K2ZrO3 (Pnma) | HSE06 | theoretical energy gap: 5.28 eV
MoAlSi(010) slab (No. 43) | r2SCAN (remark: on (010), with the saddle 0.71 eV below the gas) | E_a(H₂(g) dissociative adsorption, r2SCAN): 0 eV
Ag₂Hg₂SiSe₃S₂ (No. 5) | G₀W₀@r2SCAN (with r2SCAN's spin-orbit coupling added) | theoretical minimum direct band gap (G0W0+SOC): 1.25 eV | lowest direct bandgap relative to the fundamental bandgap (one-shot GW with spin-orbit interaction): 0.04 eV
CsGa₄O(OH)₃F₈ (No. 8) | r2SCAN | self-trapped hole (STH) binding energy: 1.52 eV | depth of the in-gap state of the self-trapped hole: 3.08 eV
Ca₆Au₅Sb(001) slab (No. 71) | r2SCAN | workfunction: 2.84 eV
As₂Te₃ (No. 14) | r2SCAN+D4 | net magnetization: 0.00 μB/atom
SrY4Si3O13 (P1) | r2SCAN | self-trapped electron level depth: 2.31 eV | self-trapping energy E_ST for electrons: 0.59 eV | E_CBM − E_level for an electron self-trapped on yttrium: 2.31 eV
BaTiN2 (Pbca) | r2SCAN | E_form: -1.49 eV atom⁻¹
Zr6In2N (Fm-3m), (111) surface | r2SCAN | workfunction: 4.01 eV
HgCdO2 (R-3m) | HSE06 | theoretical minimum direct energy gap: 2.02 eV | theoretical band gap with SOC: 2.03 eV | ρ_calc: 8.61 g/cm^3 | energy above the convex hull of competing phases: -26 meV atom⁻¹
PrBi₈Fe₇(BO₃)₁₆ (No. 148) | r2SCAN+U | average volume per atom: 11.1 A^3/atom
Hf₂Ta₂GaC₃ (No. 166) | r2SCAN | ρ_calc: 12.74 g/cm^3 | energy above the convex hull of competing phases: 63 meV atom⁻¹ | atomisation energy per atom: 7.57 eV atom⁻¹ | electronic density of states at the Fermi level N(E_F): 0.37 per eV per atom